Computed values

| crystal | space group | system | measured | functional | remark | result |
|---|---|---|---|---|---|---|
| MgHfO3 | R3c | in the unit cell of MgTiO3 | - | HSE06+BSE | - | binding energy of the lowest direct exciton 0.887 eV; energy of the lowest bright exciton 6.451 eV; refractive index at 589 nm with excitons 2.042 |
| SnSe2O6 | P21/c | - | - | HSE06+BSE | - | binding energy of the lowest direct exciton 0.864 eV; energy of the lowest bright exciton 4.489 eV; refractive index at 589 nm with excitons 1.948 |
| Ca2LaNbO6 | R3 | pressurized to 8 GPa | - | HSE06+BSE | doubtful | binding energy of the lowest direct exciton 1.078 eV; energy of the lowest bright exciton 4.554 eV; refractive index at 589 nm with excitons 2.161 |
| Na2LiWO3F3 | R3 | - | - | G0W0+BSE | - | binding energy of the lowest direct exciton 3.390 eV; energy of the lowest bright exciton 5.864 eV; refractive index at 589 nm with excitons 1.621 |
| Na3GaP2O8 | C2/m | in the unit cell of Na3InP2O8 | - | HSE06+BSE | - | binding energy of the lowest direct exciton 1.010 eV; refractive index at 589 nm with excitons 1.706 |
| InCdGaF6 | P312 | +3.6% (0001) biaxial strain, out-of-plane dimension fixed | - | G0W0+BSE | - | binding energy of the lowest direct exciton 0.946 eV; energy of the lowest bright exciton 5.539 eV; refractive index at 589 nm with excitons 1.574 |
| BaTaNbO6 | Cm | under uniaxial strain of +1.5% in the [001] direction | - | HSE06+BSE | - | binding energy of the lowest direct exciton 1.159 eV; energy of the lowest bright exciton 4.410 eV; refractive index at 589 nm with excitons 2.069 |
| CsO2Cl | Cmcm | - | - | HSE06+BSE | - | binding energy of the lowest direct exciton 3.112 eV |
| Rb2NaInF6 | I4/m | (110) plane strained biaxially by +3.6% | - | HSE06+BSE | - | binding energy of the lowest direct exciton 2.203 eV; energy of the lowest bright exciton 5.734 eV; refractive index at 589 nm with excitons 1.511 |
| ordered SrS0.5Te0.5 | R3m | - | - | HSE06+BSE | - | binding energy of the lowest direct exciton 0.381 eV; energy of the lowest bright exciton 2.655 eV; refractive index at 589 nm with excitons 2.637 |
| SiO2 | I-4 | - | SiO2 (amorphous, fused silica): refractive index = 1.459 (fiber); SiO2 (α-quartz, P3121): exciton binding energy = 0.6 eV (single crystal, approximate, absorption edge minus first exciton peak) | HSE06+BSE | - | binding energy of the lowest direct exciton 1.523 eV; refractive index at 589 nm with excitons 1.481 |
| ScGaN2 | R3m | on the lattice of ScAlN2 | - | HSE06+BSE | doubtful: the k-mesh, or the interpolation on it, may be too coarse | binding energy of the lowest direct exciton 0.257 eV; energy of the lowest bright exciton 3.340 eV |
| HfSiO4 | I4_1/a | in the unit cell of HfGeO4 | - | HSE06+BSE | - | binding energy of the lowest direct exciton 0.869 eV; energy of the lowest bright exciton 5.654 eV; refractive index at 589 nm with excitons 2.050 |
| palmierite-type Ba3Nb2O8 | R-3m | -3% biaxial strain in the (10-10) plane, other dimensions held | - | HSE06+BSE | - | binding energy of the lowest direct exciton 1.203 eV; energy of the lowest bright exciton 5.294 eV; refractive index at 589 nm with excitons 2.016 |
| ordered Ga0.2Sc0.8N | I-4 | - | - | HSE06+BSE | - | binding energy of the lowest direct exciton 0.312 eV; refractive index at 589 nm with excitons 2.643 |
| Li2TlPO4 | I-42m | under uniaxial strain of -1.5% in the [100] direction | - | HSE06+BSE | - | binding energy of the lowest direct exciton 0.574 eV; energy of the lowest bright exciton 3.884 eV; refractive index at 589 nm with excitons 2.134 |